Computed values

film of trigonal CaI2(0001) on orthorhombic GeSe(100) | r²SCAN+rVV10 | work of separation: 0.222 J/m² | shortest distance across: 3.80 Å | interface dipole: -0.127 eV
Pnma SrNbO3(101) on Fm-3m SrO(100) | r²SCAN+rVV10 (remark: this method failed a lab check: work of separation) | work of separation: 1.33 J/m²
film of cubic RbCl(100) on orthorhombic Cu2CdGeS4(110) | r²SCAN+rVV10 | work of separation: 0.305 J/m² | shortest distance across: 2.67 Å | interface dipole: -1.08 eV
Pm-3m BaZrO3(100) on F-43m InP(100), fit 2 | r²SCAN+rVV10 with HSE06 band edges | valence offset (film less substrate): -1.82 eV | conduction offset (film less substrate): 1.48 eV
interface between V(110) and TiO2(101) (anatase type) | r²SCAN+rVV10 with HSE06 band edges | electron barrier: 0.00739 eV
interface between Ni(111) and rock salt-type CaO(001) | r²SCAN+rVV10 with HSE06 band edges | electron barrier: 2.82 eV
Fm-3m BaS(100) on Aea2 Si2CN4(100) | r²SCAN+rVV10 | work of separation: 1.07 J/m² | shortest distance across: 2.21 Å | interface dipole: -2.62 eV
cubic KTaO3(110)/orthorhombic LaGaO3(100) stack | r²SCAN+rVV10 with HSE06 band edges | valence offset (film less substrate): -0.0730 eV | conduction offset (film less substrate): -2.15 eV
film of bcc Cr(110) on cubic ZnSe(110) | r²SCAN+rVV10 | shortest distance across: 2.51 Å | interface dipole: 1.29 eV
cubic TiW(100) [bcc (100)] contact to trirutile MgTa2O6(100) | r²SCAN+rVV10 with HSE06 band edges (remark: this method failed a lab check: a barrier's change between two metals on one substrate) | electron barrier: 0.574 eV | hole barrier: 3.87 eV
hexagonal PrHS (space group P6_3/mmc, no. 194) | HSE06 (remark: 4f levels left out) | calculated band gap: 2.88 eV
R-3m BaNiF6(10-10) on Ia-3 In2O3(100) | r²SCAN+rVV10 with HSE06 band edges | valence offset (film less substrate): -2.54 eV | conduction offset (film less substrate): -1.16 eV
Pm-3m LuPd(100) on Fm-3m LiBr(100) | r²SCAN+rVV10 with HSE06 band edges (remark: this method failed a lab check: a barrier's change between two metals on one substrate) | electron barrier: 2.55 eV | hole barrier: 3.58 eV
R-3m BaTiF6(01-12) on F-43m InP(110) | r²SCAN+rVV10 with HSE06 band edges | valence offset (film less substrate): -5.34 eV | conduction offset (film less substrate): -0.0867 eV
tetragonal KAlF4(001)/tetragonal TlAlF4(001) stack | r²SCAN+rVV10 with HSE06 band edges | valence offset (film less substrate): -2.23 eV | conduction offset (film less substrate): 2.20 eV
Au3Al on amorphous Al2O3 | r2SCAN (remark: a learned potential made the glass) | work function of the parted electrode: 4.54 eV | unrelaxed work of separation: 1.22 J/m²
film of rock-salt KF(100) on cubic BaSe(100) | r²SCAN+rVV10 | work of separation: 0.325 J/m² | shortest distance across: 2.81 Å | interface dipole: -1.33 eV
orthorhombic CaCl2(010)/tetragonal Cu2ZnGeSe4(101) stack | r²SCAN+rVV10 with HSE06 band edges | valence offset (film less substrate): -3.22 eV | conduction offset (film less substrate): 3.03 eV
film of rhombohedral La4Ti3O12(0001) on hexagonal BaNiO3(10-10) | r²SCAN+rVV10 | work of separation: 1.04 J/m² | shortest distance across: 2.65 Å | interface dipole: 1.13 eV
Pm-3n Nb3Pt(100) on Pmc21 AlGaN2(010) [wurtzite (10-10)] | r²SCAN+rVV10 with HSE06 band edges (remark: this method failed a lab check: a barrier's change between two metals on one substrate) | electron barrier: 1.79 eV | hole barrier: 2.60 eV
orthorhombic Ca2SnO4(101)/cubic SiGe(110) stack | r²SCAN+rVV10 with HSE06 band edges | valence offset (film less substrate): -3.19 eV | conduction offset (film less substrate): 0.280 eV
film of hexagonal V2AlC(0001) on orthorhombic ZnSiN2(010) | r²SCAN+rVV10 (remark: this method failed a lab check: work of separation) | work of separation: 3.41 J/m²
marcasite-type CuSe2(101) contact to tetragonal PbF4(001) | r²SCAN+rVV10 with HSE06 band edges (remark: this method failed a lab check: a barrier's change between two metals on one substrate) | electron barrier: -0.00851 eV | hole barrier: 3.76 eV
film of trigonal Ta2C(0001) on cubic ScPt3(111) | r²SCAN+rVV10 | work of separation: 5.12 J/m² | shortest distance across: 2.52 Å | contact potential: 0.158 eV